Calculated properties

formula, symmetry, functional, result
NiIrTe4, P2/m, r²SCAN+rVV10, G 29.6 GPa; Young's modulus 75.7 GPa; Poisson's ratio 0.28; calculated density 8.91 g cm⁻³; K 50.7 GPa; universal anisotropy index A^U 1.4
Ag2K3Cl7, I4/mmm, r²SCAN+rVV10, occupation n_3p per K atom 6.0; mean energy of the filled potassium 3p states measured from the Fermi level -12.58 eV; occupation n_4d per Ag atom 9.5; mean energy of the filled silver 4d states measured from the Fermi level -3.71 eV; occupation n_3p per Cl atom 5.6; mean energy of the filled chlorine 3p states measured from the Fermi level -2.40 eV
HoCoGe2, Cmcm, r2SCAN meta-GGA, mean interband ε″ (800–2500 nm) 23
Am3SbTe2, Immm, r²SCAN+rVV10, N(EF) with SOC 1.73 per eV per atom
C15H13FN2S, P-1, r²SCAN+rVV10, energy above the convex hull 220 meV/atom; cohesive energy 5.06 eV/atom; calculated density 1.47 g cm⁻³
InCd2TlF8, P2/m, r2SCAN meta-GGA, energy above the convex hull 85 meV/atom; cohesive energy 3.58 eV/atom; calculated density 5.98 g cm⁻³; E_form (SOC) -2.421 eV/atom
Ca6P3N, R-3, r²SCAN+rVV10, electron effective mass m* 0.32 m_e
C5H10N3O4P, P-1, HSE06 hybrid DFT, calculated minimum direct band gap 4.32 eV; bandgap calculated with spin–orbit coupling (SOC) 4.24 eV
BiAuPtPd, F-43m, r2SCAN meta-GGA, interband contribution to ε2 at 3 eV 11; interband contribution to ε2 at 5 eV 8.0
TaI4, C2/m, r²SCAN+rVV10, closest Ta–I contact distance 2.70 angstrom
Mg3Pd, P63cm, r2SCAN meta-GGA, closest Mg–Pd contact distance 2.68 angstrom
Mg3CuO4, Cmmm, r2SCAN meta-GGA, first-order pressure coefficient of the electronic gap -4.4 meV/GPa; calculated ∂Eg/∂(ln V) 0.72 eV; calculated volume deformation potential of the minimum direct band gap 1.18 eV; volume scaling exponent of the magnetic moment 0.02; K 166 GPa
ScMgPd2Al4, Amm2, r2SCAN meta-GGA, "optical dielectric constant (real part, 633 nm) -2.0; imaginary relative permittivity (2nk) at 633 nm 19"
IrLa6P2S3, C2/m, r²SCAN+rVV10, mean Bader atomic volume of lanthanum 22.2 Å^3; mean Bader atomic volume of iridium 32.8 Å^3; mean Bader atomic volume of phosphorus 31.2 Å^3; mean Bader atomic volume of sulfur 29.4 Å^3
RhSn2, I4/mcm, r2SCAN meta-GGA, enthalpy of formation -0.4 eV/atom
AlRh4Fe3, Pmmm, r2SCAN meta-GGA, "color coordinate L* 79; a* value 1; b* 0.00; CIE 1976 a,b chroma 1"